{"formula": "MgCd3SeTe3", "sg": "P3m1", "case": "+1.5% uniaxial strain along [11-20], other dimensions held", "xc": "HSE", "calculated smallest direct gap [eV]": 1.363, "energy relative to the unstrained cell [meV/atom]": 1.399, "uniaxial stress, positive in tension [GPa]": 0.889}
{"formula": "HfZnAl2", "sg": "I4/mmm", "xc": "PBEsol+SOC", "density of states within about 0.2 eV of the Fermi level [states/eV per atom]": 0.672, "mean Fermi velocity [10⁵ m/s]": 4.701}
{"formula": "NaCdGaTe3", "sg": "Cm", "xc": "GGA-PBEsol", "remark": "without LO-TO splitting", "highest zone-center phonon frequency [cm⁻¹]": 218}
{"formula": "LaAuCu2", "sg": "R3m", "xc": "GGA-PBEsol", "elastic constant C13 [GPa]": 65.87, "elastic constant C33 [GPa]": 121.5, "elastic constant C44 [GPa]": 26.71, "Poisson's ratio (Hill average)": 0.351, "longitudinal speed of sound in a polycrystal [km/s]": 3.660, "transverse speed of sound in a polycrystal [km/s]": 1.754}